r2SCAN ΔSCF on r2SCAN+rVV10 geometries predicts that a B atom (bonded to 3 F, and to O of the surface) of intact adsorbed BF3 on clean monoclinic HfO₂(-111) slab (surface coverage 0.76 nm⁻²) (remark: its lab check passed, but had no case like this) has a B 1s core ionization energy (relative to the vacuum level of the surface with no adsorbate, calibrated using one experimental peak) of 199.25 eV.
r2SCAN ΔSCF on r2SCAN+rVV10 geometries gives a B atom (in BCl2; bonded to 2 Cl, and to N of the surface) of reacted BCl3 (split into BCl2 (on N) and Cl (on Si)) on β-Si₃N₄ (10-10) surface without adsorbates (surface coverage 0.76 nm⁻²) (remark: its lab check passed, but had no case like this; other products may be lower; less sure, as electrons probably drifted into a level that the hole pulls down) a B 1s core ionization energy (relative to the vacuum level of the surface with no adsorbate, calibrated using one experimental peak) of 197.72 eV.